First-principles data

With r²SCAN+rVV10, we obtain for rhombohedral SbAsP2 in R3m a resistivity × MFP, worst axis of 70.3 ×10⁻¹⁶ Ω m².